crystal	system	method	remark	iridium 4f7/2 electron binding energy below the Fermi level after calibration against a single experimental peak [eV]	Ir 4f7/2 chemical shift referenced to the substrate's own Ir 4f7/2 line [eV]
bare Ir(111)	surface Ir atom (bonded to 9 Ir, and to Si of the adsorbate; 0.1 Å above the adsorbate-free surface's top heavy atom; one of 2 alike) beside reacted SiH2I2 (split into SiH (on Ir), H (on Ir) and 2 × I (on Ir)), coverage 0.98 per nm²	RPBE ΔSCF on r2SCAN+rVV10 geometries	its lab check passed, but had no case like this; other products may be lower	60.38	-0.43